[ωB97M-V/SMD//B3LYP-D4] aqueous-phase scission of the aluminum–arsenic bond in AlCl2(H2O)-AsH2 (a molecular model for AlAs) by HCl, pathway with the new ligand coordinating to the metal first, 3 additional explicit waters, preformed etchant complex at 1 mol/L (remark: this method missed its lab check; the change with temperature is unreliable; the metal has fewer neighbors than in many solids, so may react far more easily than its film; the metal may hold too few waters; ωB97M-V's barriers on metals are below measured ones): free energy of activation ΔG_act (80 °C, max. rise from reactants or any prior minimum) = 48.0 kJ mol⁻¹, log10 of the per-bond transition state theory rate in s⁻¹ at 80 °C with 1 M preformed etchant complex = 5.8